DFT results

Q: What does r²SCAN give for B_C at a 30° C-core Shockley partial on the (0001) basal plane of SiC (silicon carbide) (space group P63mc) (4H polytype, Burgers vector 1/3⟨1-100⟩, line along ⟨11-20⟩, glide plane (0001), core structure: glide set, with its core atoms paired along the line, one defect per 12.3 Å of line) (remark: this method missed its lab check in Si)?
A: The binding energy to the dislocation (positive = attractive) at a Fermi level 0.44 eV above the VBM is 1.37 eV and the binding energy to the dislocation (positive = attractive) at a Fermi level 1.85 eV above the VBM is 0.89 eV.

Q: What does optB88-vdW//rev-vdW-DF2 give for the reaction RhCp(CO)2* + H* → Rh(CO)2* + CpH* on Si-terminated MnP-type RhSi(011) (axes b < a < c) (remark: this method puts whole depositions too far uphill)?
A: The ΔE of reaction with adsorbates at infinite separation is -1.36 eV.

Q: What does rev-vdW-DF2 give for the cyclo-BBB adsorption structure on Mo(321)?
A: The nearest-neighbour B_ads–Mo_surf distance is 2.20 angstrom and the d_max(B-B) within the adsorbate is 1.69 angstrom.

Task: estimate the r2SCAN+rVV10//rev-vdW-DF2 result for Rh(CH2CHCH2)* on Rh(211) (remark: the same calculation in rev-vdW-DF2 missed its lab check; the slab's lower magnetic state isn't used).
Answer: formation energy relative to Rh(s), CH4(g) and H2(g) 1.86 eV

Q: What does HSE06 give for the F interstitial complexed with the F interstitial in quartz (silica) (space group P3221) (charge -1, spin 1/2, about C1 symmetry, nucleus: O with 2 Si at 1.63 to 1.75 Å, 2.25 Å from the atom with the most spin) (remark: this charge is never the stable one; HSE06, which gave the structure, may spread the hole too far)?
A: The ¹⁷O principal hyperfine coupling constant (smallest in magnitude) is 15.8 MHz, the intermediate-magnitude principal value of the ¹⁷O hyperfine tensor is 15.9 MHz, the ¹⁷O HFC principal value A_ii (greatest in magnitude) is -162 MHz and the core spin-polarisation contribution to A_iso(¹⁷O) is 49.3 MHz.

Task: estimate the r²SCAN result for Si (Fd-3m) with Ga on 1.56% of the Si sites (7.7×10²⁰ cm⁻³) (periodic array of neutral dopants, at the undoped r2SCAN lattice) (remark: the same calculation in HSE06 missed its lab check).
Answer: relative change in the optical effective mass due to spin-orbit coupling for the undoped host at the same hole density in the rigid-band approximation 2 %

Task: estimate the a collision-limit estimate on ωB97M(2)//PBE0-D3(BJ) result for the gas-phase reaction In(Me-amd) → In + Me-amd (Me-amd: N,N'-dimethylacetamidinato) (remark: not checked against measurements; spin-orbit coupling is treated only roughly).
Answer: upper bound on log10(k∞/s⁻¹) at 200 °C -19.2, upper bound on log10(k∞/s⁻¹) at 300 °C -13.0 and upper bound on log10(k∞/s⁻¹) at 400 °C -8.7

Q: What does DD-RSH-CAM give for the Cr interstitial in ZnInGaO4 (indium gallium zinc oxide) (space group R3m) (remark: a lower state may be missing; less sure for a partly filled d or f shell; the host's gap may be too wide; this method missed its lab check)?
A: The (+3/+2) thermodynamic transition level above the valence band edge is 3.52 eV and the (+3/+2) thermodynamic transition level below the conduction band edge is 0.95 eV.

Task: estimate the ωB97M-V//r2SCAN+rVV10 result for HfBr4 adsorbate on β-phase Si3N4(0001) with 6.0 F and 6.0 NH per nm² (non-dissociative adsorption, θ = 0.67 nm⁻²) (remark: not checked against measurements).
Answer: ΔE_ads (negative means binding) -0.71 eV

Q: What does B3LYP-D4/C-PCM with 12 explicit outer waters give for the [In(C10H12N2O8)(OH)]²⁻ anion in water (capped trigonal prismatic, singlet, ligand bound by 2 amine N and 4 carboxyl O; ligand, in any protonation state: ethylenediaminetetraacetate)?
A: The mean coordination bond length ⟨In–O(carboxyl)⟩ is 2.263 angstrom, the average In–N(amine) bond length is 2.422 angstrom, the mean In–OH bond distance is 2.118 angstrom, the number of H-bonds donated to outer-shell waters is 0.00 and the number of H-bonds accepted from outer-shell waters is 10.

Q: What does DD-PBE0 on HSE06 geometries give for Te on a lattice site in Si (silicon) (charge +1, spin 1/2, about Td symmetry, nucleus: Si with 3 Si at 2.34 Å and 1 Te at 2.65 Å, with the most spin, mean of 4 alike) (remark: probably depends on the cell's size; sensitive to the k-mesh; the isotropic part lacks core polarization)?
A: The ²⁹Si a_iso is -8.24 MHz and the anisotropic part b of the silicon-29 hyperfine interaction (where A∥ = a + 2b) is -9.12 MHz.

Task: estimate the transition-state theory on HSE06-D3(BJ)//r2SCAN+rVV10 result for H2O adsorbed on a full inhibitor layer of aniline (bound by aniline + OH* → C6H6N* + H2O; 2.7 per nm²) on amorphous MoO3 with 4.1 OH per nm² (a model of molybdenum's native oxide) (1.46 nm² cell, gas at 10 Pa) (remark: r2SCAN+rVV10 missed its lab check on layers' densities and losses; one patch of a glass that a learned potential made).
Answer: lg θ_eq for molecular adsorption at 250 °C, with no reactions considered -12.3

Q: What does transition-state theory on ωB97M(2)//PBE0-D3(BJ) give for the gas-phase reaction MoH(NMe2)3 → Mo(NMe2)2 + HNMe2 (remark: not checked against measurements; the saddle lies below the separated products; a ground state's spin is unsure; the products need a change of spin)?
A: The log10[k∞(200 °C)/s⁻¹] is -5.6, the log10[k∞(300 °C)/s⁻¹] is -2.3 and the log10[k∞(400 °C)/s⁻¹] is -0.1.

Q: What does r2SCAN molecular dynamics give for the recoil ejection of SiCl from the surface of Cl-covered Si0.5Ge0.5(100)(2×1) (two Cl per dimer, one on each atom) (kick along the outward normal to the group SiCl as a whole, which has 1 Si-Si and 2 Si-Ge bonds to the surface and whose Si lies 2.05 Å below the highest atom, 1.22 nm² cell at 0 K) (remark: not checked against measurements; the threshold for a recoil of one of its atoms alone could be quite different)?
A: The threshold recoil energy is 7.75 eV and the recoil-threshold to frozen-atom-removal energy ratio is 1.34.

Q: What does RPBE//rev-vdW-DF2 give for decomposition of adsorbed CH3C to adsorbed CH3 and adsorbed atomic carbon on Al/Sc-terminated Al3Sc(111) (remark: not checked against measurements; an adsorbed atom has sunk below the surface)?
A: The ΔE of reaction with adsorbates at infinite separation is -0.14 eV.

Q: What does r2SCAN+rVV10 give for one CO2 molecule in a-C:H with 36 at.% H (modeled as C96H54) (energetically preferred site in one glass model, centered 2.69 Å from the nearest atom of the unperturbed network, closest approach O–H at 2.46 Å, guest at rest) (remark: the glass is a bond-switching model; for the intact gas, which may also react with the glass)?
A: The 7th highest harmonic frequency from the guest-only partial Hessian is 80 cm-1, the 8th highest harmonic frequency from the guest-only partial Hessian is 70 cm-1 and the 9th highest harmonic frequency from the guest-only partial Hessian is 40 cm-1.

Q: What does HSE06 (partly with r2SCAN force constants) + T-matrix and Boltzmann transport give for a Li-for-Sn substitution in tetragonal rutile tin dioxide (charge state -3, free-carrier scattering neglected, defect concentration 1 × 10²⁰ cm⁻³, directionally averaged) (remark: the same calculation in r2SCAN missed its lab check on dopants that give free carriers; the defect's scattering is probably a little low)?
A: The lattice thermal conductivity κ_L at 200 K is 43.5 W/(m·K), the lattice thermal conductivity κ_L at 400 K is 23.8 W/(m·K) and the lattice thermal conductivity κ_L at 600 K is 16.6 W/(m·K).

Task: estimate the r2SCAN+rVV10 result for the reaction Mo(NtBu)2(NMe2)2 → C12H29MoN4* + H* (by C-H scission; Mo(NtBu)2(NMe2)2 = bis(tert-butylimido)bis(dimethylamido)molybdenum) on clean Ru(0001) (supercell area of 1.57 nm²).
Answer: d_TS(C–H) of the bond cleaved in the reaction 1.53 angstrom and TS imaginary frequency (lower bound) 994 cm-1

Q: What does r2SCAN+rVV10 give for a free-standing (110) film of 8 cation layers cut from monoclinic (P21/c) HfO2 (with 4 H2O taken up on each face per 38 Å² cell) (remark: not checked against measurements)?
A: The surface stress component parallel to the 5.25 Å lattice vector (positive = tensile) is 0.28 N/m, the surface stress ⊥ 5.25 Å cell edge (+ tensile, − compressive) is 0.13 N/m and the abs. shear surface stress (along the 5.25 Å cell axis) is 0.50 N/m.

Task: estimate the HSE06 result for the N interstitial in monoclinic zirconia (atoms exchanged with reservoirs of the pure elements) (remark: a lower state may be missing; the guest may have taken a host atom's site; not checked against measurements).
Answer: energy of formation for net charge -3 with the electron chemical potential at the VBM 14.77 eV

Q: What does HISS give for near-interface V_O, amorphous HfO2 on 1L WS2 (6.1 Å into the amorphous HfO2 from interface 1, total charge +1, reaction: H in the O vacancy → the vacancy + H on a nearby anion) (remark: one path at one site in one model; not checked against measurements)?
A: The forward activation energy is 3.03 eV, the energy of the transition state relative to the final state is 0.36 eV and the total-energy change from initial to final state is 2.67 eV.

Q: What does rev-vdW-DF2 give for CH3CCCCH2 adsorbed on Al/Rh-terminated RhAl(110)?
A: The nearest-neighbour C_ads–Rh_surf distance is 2.07 angstrom, the nearest-neighbour C_ads–Al_surf distance is 2.29 angstrom and the d_max(C-C) within the adsorbate is 1.51 angstrom.

Task: estimate the r²SCAN result for Co-for-Si substitution at the (011) twin interface in TiSi2 with the C54 structure (Si-site substitution at a distance of 1.1 Å from the boundary plane, 1.13 nm² per solute atom, lattice parameters ordered a < b < c) (remark: not checked against measurements).
Answer: segregation energy E_seg (zero: solute substituting in bulk TiSi2, negative: bound) -0.53 eV

Q: What does r2SCAN+rVV10//rev-vdW-DF2 give for Cu(111) slab with a HCOO adsorbate layer (A = 0.9 nm²)?
A: The average formation energy per adsorbate at a coverage of 1.1 nm⁻², relative to gas-phase H2O, CH4 and H2 is 1.38 eV, the average formation energy per adsorbate at a coverage of 2.2 nm⁻², relative to gas-phase H2O, CH4 and H2 is 1.35 eV, the average formation energy per adsorbate at a coverage of 3.3 nm⁻², relative to gas-phase H2O, CH4 and H2 is 1.34 eV, the average formation energy per adsorbate at a coverage of 4.4 nm⁻², relative to gas-phase H2O, CH4 and H2 is 1.37 eV, the average formation energy per adsorbate at a coverage of 5.5 nm⁻², relative to gas-phase H2O, CH4 and H2 is 1.36 eV and the average formation energy per adsorbate at a coverage of 6.7 nm⁻², relative to gas-phase H2O, CH4 and H2 is 1.39 eV.

Q: What does HSE06 give for O vacancy close to the Al0.25Ga0.75N(0001)/Al2O3 interface (amorphous Al2O3 on Al0.25Ga0.75N(000-1) (N face), interface no. 2, 1.1 Å from the interface into the Al2O3, site with 3 Al nearest neighbours) (remark: one site in one model)?
A: The integrated spin density in charge state +2 is 0.00 μB and the shortest Al-Al distance across the vacancy in charge state +2 is 3.91 angstrom.

Task: estimate the B3LYP-D4/C-PCM with no outer waters result for [Ir(NH3)(OH)(H2O)4]2+ in water (octahedral coordination, spin singlet).
Answer: bond length d(Ir–N_ammonia) 2.050 angstrom, r(Ir-OH) 2.001 angstrom, shortest iridium–water bond length 2.068 angstrom and length of the longest iridium–water bond 2.137 angstrom

Task: estimate the harmonic transition-state theory on RPBE//rev-vdW-DF2 result for the reaction TiF4* + H* → TiF3* + HF* on Al-terminated Al3Ti(110) (remark: the saddle is only one stage's, and another may be higher; DFT didn't follow the whole path).
Answer: log10 of the forward rate coefficient in s⁻¹ per surface site at 200 °C, for unit coverages of the reactants -6.2, log10 of the forward rate coefficient in s⁻¹ per surface site at 300 °C, for unit coverages of the reactants -2.4, log10 of the forward rate coefficient in s⁻¹ per surface site at 400 °C, for unit coverages of the reactants 0.2 and log10 of the reverse reaction rate per site in s⁻¹ at unit coverages and 300 °C 11.4

Q: What does r2SCAN on r2SCAN+rVV10 geometries give for the reaction Si-C + HF → Si-F + H-C of one molecule with one Si-C bond in Si36N22C28H54 model of a-SiCN:H at 39 at% H (via the lowest-energy TS located among the bonds studied) (remark: barely checked against measurements; the glass is a bond-switching model; probably about 0.2 eV too low, to judge by coupled cluster on molecules)?
A: The activation barrier ΔE‡ referenced to the molecule's most stable precursor state at the bond is 0.57 eV.

Q: What does r²SCAN give for nickel at the coincidence-lattice interface of copper (111) with the nitrogen-terminated (111) face of TiN (Γ = 1/0.66 atoms/nm², 4:3 interface supercell, twisted by 30°, TiN lattice strained -2.4% and -2.4%) (remark: not checked against measurements; an idealized interface, with no sites tried inside the TiN)?
A: The free-surface segregation energy in copper, solute on the Cu fracture surface, referenced to a bulk substitutional site (negative if bound) is 0.03 eV.

Task: estimate the r2SCAN+rVV10 result for the reaction C4H11OSi* → CH3* + C3H8OSi* at a full inhibitor layer of methoxytrimethylsilane (bound by SiMe3(OMe) → SiC4H11O* + ½ H2; 2.7 per nm²) on clean W(110) (supercell area of 1.48 nm²) (remark: other bonds change too; some of the layer's molecules broke further as it was packed).
Answer: partial charge of the reacting W atom at the transition state from Bader analysis -0.04 e, partial charge of the reacting C atom at the transition state from Bader analysis 0.04 e and partial charge of the reacting O atom at the transition state from Bader analysis -1.35 e

Task: estimate the ωB97M-V//ωB97X-D3(BJ) result for the gas-phase dissociation Hf(OMe)4(NHMe2)⁺ (in loosely held pieces) → Hf(OMe)3(NHMe2)⁺ + OCH3 (remark: not checked against measurements; DFT may falsely share the charge between the ion's pieces).
Answer: E_diss at 0 K 1.22 eV

Task: estimate the r2SCAN+rVV10 result for ZrO2:Sr (3.12 cat%) in the monoclinic P21/c phase with compensating V_O on 1.56% of sites (epitaxially strained to the (001) plane of the polar phase at +2% biaxial strain, in its own lowest-energy orientation, single Zr31SrO63 SQS) (remark: not checked against measurements).
Answer: minimum pseudocubic lattice parameter 5.167 angstrom, intermediate pseudocubic lattice parameter 5.169 angstrom and largest pseudocubic lattice parameter 5.387 angstrom